Computed values

formula & symmetry & system & theory & remark & result \\
\hline
SnSSe & Cc & +1.6% uniaxial strain along [010], other dimensions held & r2SCAN & - & average distance from each atom to its closest neighbor 2.459 Å; shortest Se–neighbor distance in the first coordination shell 2.542 Å; longest Se bond length in the first coordination shell 2.544 Å \\
BaCo2CN & Fmmm & +3% biaxial strain in the (001) plane, other dimensions held & PBEsol & - & average distance from each atom to its closest neighbor 2.108 Å; shortest Ba–neighbor distance in the first coordination shell 3.246 Å; longest Ba bond length in the first coordination shell 3.333 Å \\
rhombohedral Al$_{2}$AsSb & R3m, rhombohedral & under +3.6% shear between [0001] and [1$\bar{1}$00] & PBEsol & - & average distance from each atom to its closest neighbor 2.516 Å; shortest As–neighbor distance in the first coordination shell 2.466 Å; longest As bond length in the first coordination shell 2.541 Å \\
HfSnSSe3 & P3m1 & +3% biaxial strain in the (0001) plane, other dimensions held & PBE+D3(BJ) & - & average distance from each atom to its closest neighbor 2.680 Å; shortest S–neighbor distance in the first coordination shell 2.578 Å; longest S bond length in the first coordination shell 2.578 Å \\
monoclinic Ir$_{2}$Au$_{2}$Ga$_{3}$Si$_{3}$ & Pm, monoclinic & cell parameters taken from Ir$_{2}$Au$_{2}$Ga$_{3}$Al$_{3}$ & LDA & - & average distance from each atom to its closest neighbor 2.469 Å; mean first-shell distance at the Si site 2.780 Å \\
NaLiTiCoO4 & Cm & +1.5% shear strain between [001] and [010] & PBE & - & average distance from each atom to its closest neighbor 2.008 Å; shortest Na–neighbor distance in the first coordination shell 2.295 Å; longest Na bond length in the first coordination shell 2.407 Å \\
NbW3 & Cmmm & +3% biaxial strain in the (001) plane, other dimensions held & PBEsol & - & average distance from each atom to its closest neighbor 2.762 Å; shortest Nb–neighbor distance in the first coordination shell 2.829 Å; longest Nb bond length in the first coordination shell 2.831 Å \\
rhombohedral As$_{2}$STe$_{2}$ & R3m, rhombohedral & cell parameters taken from Sb$_{2}$STe$_{2}$ & PBE+D3(BJ) & - & average distance from each atom to its closest neighbor 2.809 Å; mean first-shell distance at the As site 2.864 Å \\
W2MoO9 & Cmmm & +3.38% shear strain between [001] and [100] & PBEsol & - & average distance from each atom to its closest neighbor 1.898 Å; shortest O–neighbor distance in the first coordination shell 1.895 Å; longest O bond length in the first coordination shell 1.904 Å \\
hexagonal Al$_{2}$SeS & P$\bar{6}$m2, hexagonal & cell parameters taken from Ga$_{2}$SeS & PBE+D3(BJ) & - & average distance from each atom to its closest neighbor 2.392 Å; mean distance d$_{avg}$ of the 4 nearest atoms from the Al site 2.432 Å \\
Ga2Al4As3Sb3 & Cm & +4.5% shear strain between [100] and [010] & PBEsol & - & average distance from each atom to its closest neighbor 2.505 Å; shortest Sb–neighbor distance in the first coordination shell 2.589 Å; longest Sb bond length in the first coordination shell 2.666 Å \\
monoclinic InGaCl$_{2}$Br$_{2}$ & C2/m, monoclinic & +2% (100) biaxial strain, out-of-plane dimension fixed & rev-vdW-DF2 & - & average distance from each atom to its closest neighbor 2.618 Å; shortest In–neighbor distance in the first coordination shell 3.293 Å; longest In bond length in the first coordination shell 3.776 Å \\
Hf$_{4}$VSnS$_{12}$ & - & isolated sheet & PBEsol & - & average distance from each atom to its closest neighbor 2.468 Å; thickness d from the bottommost to the topmost atom 3.043 Å; cell length a 7.159 Å; b-axis lattice constant 9.366 Å; mean distance d$_{avg}$ of the 6 nearest atoms from the V site 2.388 Å \\
orthorhombic CoPtPdMn & Pmmm, orthorhombic & ε = -2.4% along [010], all other strain components zero & PBE & - & average distance from each atom to its closest neighbor 2.652 Å; shortest Co–neighbor distance in the first coordination shell 2.652 Å; longest Co bond length in the first coordination shell 2.691 Å \\
hexagonal Ag$_{6}$SbBi & P$\bar{6}$m2, hexagonal & cell parameters taken from Na$_{6}$SbBi & PBE & - & average distance from each atom to its closest neighbor 3.031 Å; mean first-shell distance at the Ag site 3.426 Å \\
monoclinic NiPS$_{3}$ & C2/m, monoclinic & +1% (001) biaxial strain, out-of-plane dimension fixed & r2SCAN+rVV10 & - & average distance from each atom to its closest neighbor 2.120 Å; shortest P–neighbor distance in the first coordination shell 2.035 Å; longest P bond length in the first coordination shell 2.159 Å \\
SnSiTe & - & sheet & r2SCAN & - & average distance from each atom to its closest neighbor 2.895 Å; thickness d from the bottommost to the topmost atom 7.858 Å; cell length a 3.734 Å; mean distance d$_{avg}$ of the 8 nearest atoms from the Sn site 3.055 Å \\
hexagonal Zr$_{4}$Al$_{3}$C$_{6}$ & P6$_{3}$/mmc, hexagonal & under +3.6% shear between [0001] and [11$\bar{2}$0] & PBEsol & - & average distance from each atom to its closest neighbor 2.147 Å; shortest Al–neighbor distance in the first coordination shell 1.923 Å; longest Al bond length in the first coordination shell 2.061 Å \\
Hg2AsBr & R-3m & on the lattice of Hg2PBr & PBE & - & average distance from each atom to its closest neighbor 2.852 Å; mean distance d$_{avg}$ of the 6 nearest atoms from the As site 2.770 Å \\
orthorhombic Mo$_{2}$C & - & +1% (001) biaxial strain, out-of-plane dimension fixed & LDA & - & average distance from each atom to its closest neighbor 2.081 Å; shortest C–neighbor distance in the first coordination shell 2.081 Å; longest C bond length in the first coordination shell 2.115 Å \\
trigonal Y$_{3}$ScIn$_{4}$Ga$_{4}$N$_{12}$ & P3m1, trigonal & cell parameters taken from Y$_{3}$ScIn$_{4}$Al$_{4}$N$_{12}$ & PBEsol & - & average distance from each atom to its closest neighbor 2.208 Å; mean distance d$_{avg}$ of the 6 nearest atoms from the Ga site 2.181 Å \\
tetragonal YSc$_{2}$N$_{3}$ & P4/mmm, tetragonal & +1.5% (100) biaxial strain, out-of-plane dimension fixed & PBEsol & - & average distance from each atom to its closest neighbor 2.267 Å; shortest Sc–neighbor distance in the first coordination shell 2.203 Å; longest Sc bond length in the first coordination shell 2.415 Å \\
monoclinic Si$_{2}$GeO$_{6}$ & C2, monoclinic & +2.25% (001) biaxial strain, out-of-plane dimension fixed & PBEsol & - & average distance from each atom to its closest neighbor 1.651 Å \\
NaSi2N3 & Cmc21 & +3.38% shear strain between [100] and [001] & PBEsol & - & average distance from each atom to its closest neighbor 1.829 Å; shortest Na–neighbor distance in the first coordination shell 2.401 Å; longest Na bond length in the first coordination shell 2.595 Å \\
WZrS$_{4}$ & - & isolated sheet & PBEsol & - & average distance from each atom to its closest neighbor 2.445 Å; thickness d from the bottommost to the topmost atom 3.094 Å; cell length a 3.372 Å; b-axis lattice constant 5.860 Å; mean distance d$_{avg}$ of the 8 nearest atoms from the Zr site 2.736 Å \\
W3VS8 & Pmm2 & +3.6% shear strain between [001] and [100] & PBE+D3(BJ) & - & average distance from each atom to its closest neighbor 2.370 Å; shortest V–neighbor distance in the first coordination shell 2.328 Å; longest V bond length in the first coordination shell 2.363 Å \\
monoclinic AuInO$_{3}$ & C2/c, monoclinic & -3% (010) biaxial strain, out-of-plane dimension fixed & PBE & doubtful & average distance from each atom to its closest neighbor 2.044 Å \\
monoclinic HfTiO$_{4}$ & Pc, monoclinic & cell parameters taken from HfZrO$_{4}$ & PBEsol & - & average distance from each atom to its closest neighbor 1.939 Å; mean distance d$_{avg}$ of the 7 nearest atoms from the Ti site 2.151 Å \\
hexagonal TiZn$_{2}$ & P6$_{3}$/mmc, hexagonal & cell parameters taken from TiMn$_{2}$ & PBE & - & average distance from each atom to its closest neighbor 2.475 Å; mean distance d$_{avg}$ of the 6 nearest atoms from the Zn site 2.384 Å \\
SiTe$_{2}$ & - & isolated sheet & PBEsol & - & average distance from each atom to its closest neighbor 2.701 Å; thickness d from the bottommost to the topmost atom 3.236 Å; cell length a 3.746 Å; mean distance d$_{avg}$ of the 6 nearest atoms from the Si site 2.701 Å \\
cubic TiCoZn$_{2}$ & Fm$\bar{3}$m, cubic & cell parameters taken from TiPdZn$_{2}$ & PBEsol & - & average distance from each atom to its closest neighbor 2.632 Å; mean distance d$_{avg}$ of the 8 nearest atoms from the Co site 2.632 Å \\
orthorhombic CoNiGeSi & Pmm2, orthorhombic & +2.4% (010) biaxial strain, out-of-plane dimension fixed & PBEsol & - & average distance from each atom to its closest neighbor 2.396 Å; shortest Ni–neighbor distance in the first coordination shell 2.399 Å; longest Ni bond length in the first coordination shell 2.443 Å \\